monoclinic CuIn3 (P2_1/m), (010) slab, 11.8 Å film by HSE06 -> vacuum work function 4.01 eV
FePtMn2Ni4 (Amm2) by PBEsol+DMFT -> maximum dynamically screened moment of a d shell in the paramagnetic state 3.432 μB, largest instantaneous d-electron local moment 3.621 μB
orthorhombic Ti6Ru5Ir (Immm), Ti-site Hf (next to 2 Ir and 6 Ru), 1 in 12 by PET-OMat-S (machine-learned potential) -> substitution energy E_sub 0.16 eV
rhombohedral TlCoB2O6 (R-3), Co-site Ni, 1 in 4 by MVS (remark: doubtful: the cells may be in different spin or electronic states, so their differences needn't come from the stated change) -> net magnetic moment of the simulation cell (spin only) 12.99 μB, largest on-site spin moment 3.196 μB
wolframite-type scandium orthotantalate, O-site Br (next to 2 Sc and 1 Ta), 1 in 16 by optB88-vdW (remark: doubtful: it includes the strain energy of another functional's geometry) -> substitution energy E_sub 6.10 eV
YCoSi (P4/nmm), (100) surface, 3.9 Å film by BEEF-vdW (remark: doubtful: it includes the strain energy of another functional's geometry) -> surface energy per unit area 1.72 J m⁻²
tetragonal Zr2CoNiBi2 (P-4m2) by HSE06 -> theoretical Eg 0.00 eV
Fe3S (I-4), (100) surface, 8.9 Å film by HISS -> theoretical Eg 0.00 eV
rhombohedral Sc3CrS6 (R-3) by r2SCAN -> E_form -1.89 eV per atom
rhombohedral ScGaN2 (R-3m), (10-10) slab, 5.4 Å film by rVV10 -> E_vac − E_VBM 3.77 eV
monoclinic Sc4Sb2PS (P2/m), neutral Sc-on-Sb antisite defect (site 1 of 2), 32-atom cell, from the pure elements by PET-OMAD-S (machine-learned potential) -> energy of formation 3.34 eV
MgHg2Zn2Te5 (Imm2), (100) surface, 8.9 Å film by HISS -> theoretical direct gap Eg,dir 1.975 eV
Sr2Pd4GeAs3 (C222), La substituting for Sr, 1 in 6 by PET-OMat-S (machine-learned potential) -> substitution energy E_sub -0.92 eV
hexagonal AlB2 (aluminium diboride) (P6/mmm), Al-site Ti, 1 in 24 by PBEsol -> density of electronic states g(E) within roughly 0.4 eV on either side of the Fermi level 0.129 states/eV per atom
monoclinic ZrO2 (zirconium(IV) oxide) (C2/m), (010) slab, 7.4 Å film by PBEsol -> E_vac − E_VBM 6.24 eV
orthorhombic PbBrI (Pnma), (100) slab, 8.7 Å film by HSEsol -> theoretical Eg 3.35 eV